I substituting for S (site 2 of 3) in a sheet of MoVS3Se (5.56% I) was studied in r2SCAN+SOC (remark: doubtful), where its work function Φ equals 5.98 eV.
Zr_Y in YFeSi (space group P4/nmm) (sublattice concentration 1/8) was studied in DFT-PBEsol, where its near-Fermi-level density of states (DOS, window half-width ≈ 0.4 eV) equals 0.928 states/eV per atom.
Within DFT-HSE06, the (001) surface of ScHfZr2 (space group Pnma) (6.4 Å thin film) is found to have a work function Φ of 3.26 eV.
O_N in LaPdGeN (space group P4/nmm) (sublattice concentration 1/8) was studied in DFT-r2SCAN, where its length of lattice vector a equals 3.990 angstrom, its lattice parameter c equals 8.834 angstrom, its average distance from the impurity site to its closest neighbour equals 1.984 angstrom and its change in average atomic volume equals 0.135 %.
The (101) surface of AgCu4 (space group P4/mmm) (10.6 Å thin film) was studied in r2SCAN+SOC, where its near-Fermi-level density of states (DOS, window half-width ≈ 0.2 eV) equals 0.305 states/eV per atom.
The (11-20) surface of MgPb2S2Se (space group P3m1) (8.1 Å thin film) was studied in DFT-PBEsol, where its surface energy σ equals 0.39 J m⁻².
Within DFT-HSE06, neutral Ti_Nb in Ti5NbC3N3 (space group P3m1) (48-atom simulation cell) is found to have a near-Fermi-level density of states (DOS, window half-width ≈ 0.4 eV) of 0.275 states/eV per atom.
Within r2SCAN+D3(BJ)-ATM, Ga substituting for Zn (next to 3 In and 6 La) in LaZnIn (space group P31m) (1 in 9) is found to have a near-Fermi-level density of states (DOS, window half-width ≈ 0.4 eV) of 0.610 states/eV per atom.
Within DFT-HSE06, neutral v_Ga (site 3 of 4) in In3Ga4AsSb6 (space group Cm) (42-atom simulation cell) is found to have a theoretical ε(lowest unoccupied) − ε(highest occupied) of 0.000 eV.
Within PET-OMat-S (machine-learned potential), neutral v_In in Ag8In2Sn (space group P-1) (33 atoms per supercell, pure elements as reference) is found to have an E_f of 0.65 eV.
A neutral In vacancy (next to 2 Co and 8 In) in CoIn8 (space group P31m) (27-atom cell) was studied in DFT-HSE06, where its near-Fermi-level density of states (DOS, window half-width ≈ 0.4 eV) equals 0.430 states/eV per atom.
A neutral In vacancy (site 3 of 7) in In7GaPAs7 (space group P1) (32-atom cell, from the pure elements) was studied in DFT-PBEsol, where its E_f equals 3.11 eV.